HSE06+D3 gives an isolated sheet of NiO$_2$ (untwisted bilayer, O over a subsurface O site of the other layer) a computed direct band gap of 3.007 eV and an interlayer binding energy of the bilayer of 0.249 J/m². LDA predicts that a sheet of Po3Bi2 (two layers, turned 180°, Po over a deeper Po) (remark: doubtful: the gap is so narrow that the bands may be crossed or inverted) has a computed direct band gap of 0.394 eV. HSE06+D3 gives a sheet of Sb2S2Te (two layers, parallel, S over Te) a computed direct band gap of 1.515 eV and an interlayer binding energy of the bilayer of 0.218 J/m². HSE06+D3 gives an isolated sheet of BSe (parallel bilayer, Se-on-Se stacking) a computed direct band gap of 4.047 eV and an interlayer binding energy of the bilayer of 0.171 J/m². r2SCAN predicts that an isolated sheet of SiP (parallel bilayer, P-on-P stacking) has a computed direct band gap of 2.307 eV. sX-LDA gives a sheet of Te2As2S (two layers, parallel, Te over As) a computed direct band gap of 1.131 eV. HSE06 gives an isolated sheet of GeSb$_2$Se$_4$ a computed direct band gap of 0.656 eV. HISS gives an isolated sheet of Mg$_2$Ga$_2$S$_5$ (parallel-stacked bilayer, S on top of Ga) a computed direct band gap of 3.010 eV.